DFT (PBEsol) predicts that orthorhombic silver dicyanamide (Cmcm, no. 63) has an electron effective mass m* of 0.39 mₑ.
PBEsol+D3 predicts that MgAl2O4 (Cmcm) has an electron effective mass m* of 0.36 mₑ.
DFT (r2SCAN) gives tetragonal Sr4Sn3O10 (I4/mmm, no. 139) (+0.8% biaxial strain parallel to (100)) an electron effective mass m* of 0.31 mₑ.
DFT (PBEsol) predicts that triclinic Au5YS4 (P-1, no. 2) (remark: doubtful) has an electron effective mass m* of 0.43 mₑ.
r2SCAN+rVV10 gives rhombohedral InBiSe2 (R3m, no. 160) (under uniaxial strain of +1.5% in the [1-100] direction, other dimensions fixed) an electron effective mass m* of 0.25 mₑ.
DFT (r2SCAN) predicts that rhombohedral Mg2Zn3S2Te3 (R3m, no. 160) (under uniaxial strain of -3% in the [1-100] direction, other dimensions fixed) has an electron effective mass m* of 0.23 mₑ.
DFT (r2SCAN) predicts that tetragonal NaAu3ZrTe4 (P-42m, no. 111) (-2.4% biaxial strain parallel to (100)) (remark: doubtful) has an electron effective mass m* of 0.57 mₑ.
hybrid DFT (HSE06) gives tetragonal Al4SnGeTe2 (I-4, no. 82) (-2.4% uniaxial deformation along [110]) (remark: doubtful) an electron effective mass m* of 0.22 mₑ.
TASK gives CsYHgSe3 (Cmcm) (+0.75% uniaxial strain along [010]) an electron effective mass m* of 0.39 mₑ.
mBJ predicts that trigonal Mg3Cd3Se5Te (P3m1, no. 156) has an electron effective mass m* of 0.22 mₑ.
DFT (PBEsol) gives tetragonal ordered In0.5Al0.5Se (I-42d, no. 122) an electron effective mass m* of 0.31 mₑ.
DFT (r2SCAN) gives tetragonal calcium fluoride (P42/mnm, no. 136) an electron effective mass m* of 0.61 mₑ.
DFT (PBEsol) predicts that monoclinic Li2SnGeO4 (Cm, no. 8) has an electron effective mass m* of 0.63 mₑ.
PBEsol+D3 predicts that orthorhombic magnesium sesquicarbide (Pnnm, no. 58) has an electron effective mass m* of 0.44 mₑ.
vdW-DF-cx gives KBa2O6I (R-3) an electron effective mass m* of 0.58 mₑ.
hybrid DFT (HSE06) predicts that tetragonal SnHgZn2S4 (I-42m, no. 121) (-2% biaxial strain parallel to (001)) (remark: doubtful) has an electron effective mass m* of 0.64 mₑ.
DFT (r2SCAN) gives orthorhombic ScInSi2O7 (Imma, no. 74) (-3% biaxial strain parallel to (001)) an electron effective mass m* of 0.57 mₑ.
rev-vdW-DF2 gives rhombohedral C4Cl3CoO4Ge (R3, no. 146) (at a pressure of 0.5 GPa) an electron effective mass m* of 2.22 mₑ.
hybrid DFT (HSE06) gives trigonal Sb3AlN2As2 (P3m1, no. 156) an electron effective mass m* of 0.52 mₑ.
PBEsol+D3(BJ) predicts that cubic K3SeF (Pm-3m, no. 221) has an electron effective mass m* of 0.29 mₑ.
r2SCAN+rVV10 predicts that CaSnI4 (C2/m) has an electron effective mass m* of 0.41 mₑ.
DFT (r2SCAN) gives BaSrTi2O6 (P4/mmm) (on the lattice of BaSrZr2O6) (remark: doubtful) an electron effective mass m* of 0.73 mₑ.
DFT (LDA) gives tetragonal ZrSiSe4 (I41/amd, no. 141) an electron effective mass m* of 0.23 mₑ.
hybrid DFT (HSE06) gives tetragonal CZTS (I-4, no. 82) an electron effective mass m* of 0.18 mₑ.